BaNdRu2O6 (P4/mmm) / DFT (PBE) / formation energy from the elements -1.8 eV atom⁻¹
HgMgTl₂F₆ (Fm3̄m, cubic) / r2SCAN meta-GGA / cell volume per atom 16 A^3/atom
ordered Mg₀.₈Cd₀.₂S (C2/m, monoclinic) / DFT (PBE) / magnetization M 0.0 Bohr magnetons per atom
Fe₃Na₅O₈ (P4₃2₁2, tetragonal) / r²SCAN+U / formation energy from the elements -1.7 eV atom⁻¹
Cs₂N₃Br (P4/mmm, tetragonal) / r²SCAN+rVV10 / magnetization M 0.0 Bohr magnetons per atom
L12 Ir₃Zr / r2SCAN meta-GGA / calculated bandgap 0.0 eV
FeSb₂O₆ (P3̄1m, trigonal) / r²SCAN+U / magnetization M 0.0 Bohr magnetons per atom
Cs3AsCl6 (R-3c) / r²SCAN+rVV10 / formation energy from the elements -1.8 eV atom⁻¹
Au₂O₄B (C2/m, monoclinic) / r²SCAN+rVV10 / magnetization M 0.0 Bohr magnetons per atom
Ba3In2P4 (C2/c) / r2SCAN meta-GGA / r2SCAN electronic dielectric constant 8.49
tetragonal barium peroxide (I4/mmm, tetragonal) / DFT (PBE) / calculated bandgap 2.3 eV
EuMgF4 (Cmcm) / r²SCAN+U, with Eu²⁺ and U = 5 eV / energy gap E_g including the 4f states at the r2SCAN+U level 3.19 eV
Mn₇Sr₇O₁₉ (P2/m, monoclinic) / r²SCAN+U / density ρ 5.48 g/cm3 / E_compound − E_competing phases 11 meV atom⁻¹
RuMnAs (Pnma, orthorhombic) / r2SCAN meta-GGA / density ρ 8.52 g/cm3 / E_compound − E_competing phases 23 meV atom⁻¹ / crystal binding energy relative to isolated atoms 4.50 eV atom⁻¹ / density of states at the Fermi level 0.12 per eV per atom
AlAuTi (P6₃/mmc, hexagonal) / r2SCAN meta-GGA / formation energy from the elements -0.6 eV atom⁻¹
Pd₄Nb₅As₄ (I4/m, tetragonal) / r2SCAN meta-GGA / magnetization M 0.0 Bohr magnetons per atom
Al₂PtLi (Fm3̄m, cubic) / r²SCAN, harmonic / softest optical mode frequency at the Γ point (r2SCAN, negative for an unstable mode) 196 cm^-1 / highest Γ-point phonon frequency without LO-TO splitting (r2SCAN) 435 cm^-1 / lowest r2SCAN vibrational frequency among modes that double the unit cell (negative for an imaginary mode) 80 cm^-1 / r²SCAN minimum phonon frequency (negative if imaginary, otherwise set to 0) 0 cm^-1 / highest frequency in the r²SCAN phonon dispersion 469 cm^-1 / first moment of the normalized r2SCAN phonon density of states 260 cm^-1
TiLiF₄ (I4₁md, tetragonal) / r²SCAN+U / formation energy from the elements -3.5 eV atom⁻¹
ZrNiS₂ (C2/m, monoclinic) / HSE06 hybrid DFT / calculated bandgap 0.3 eV
TaAg₂LiTe₄ (I222, orthorhombic) / r²SCAN+rVV10 / cell volume per atom 29 A^3/atom
InMgLuSrSe₅ (Cmc2₁, orthorhombic) / HSE06 hybrid DFT / calculated bandgap 2.0 eV
Pd₂Np (Fd3̄m, cubic) / DFT (PBE) / density ρ 13.23 g/cm3 / crystal binding energy relative to isolated atoms 4.53 eV atom⁻¹ / density of states at the Fermi level 2.587 per eV per atom
Mn5Co2Ga (Pmn21) / r2SCAN meta-GGA / cell volume per atom 13 A^3/atom
Li2NiAlO4 (Imma) / r2SCAN meta-GGA / formation energy from the elements -2.2 eV atom⁻¹
ZrSiS4 (I-42m) / optB86b-vdW / density ρ 2.88 g/cm3 / E_compound − E_competing phases 246 meV atom⁻¹
FeOCl₂ (P1, triclinic), element: Fe / PBEsol+U+V (U and V by linear response) / E_g (PBEsol+U+V) 1.91 eV
RuReB₄ (P6̄m2, hexagonal) / r2SCAN meta-GGA / formation energy from the elements -0.4 eV atom⁻¹
K2HgBr4 (P21) / r²SCAN+rVV10 / formation energy from the elements -1.4 eV atom⁻¹; vs experiment: K2HgBr4 (phase not stated): formation enthalpy = -963.6 kJ/mol
Nb₄Mn₃NaO₁₂ (Im3̄, cubic) / PBE+U / cell volume per atom 12 A^3/atom
CoFe₅Mn₄ (P4mm, tetragonal) / r2SCAN meta-GGA / formation energy from the elements 0.0 eV atom⁻¹
Bi₄O₅Se (P2/c, monoclinic) / r²SCAN+rVV10 / formation energy from the elements -1.2 eV atom⁻¹
MnCuTeI (I2₁2₁2₁, orthorhombic) / r2SCAN meta-GGA / density ρ 5.22 g/cm3 / E_compound − E_competing phases 118 meV atom⁻¹ / crystal binding energy relative to isolated atoms 3.03 eV atom⁻¹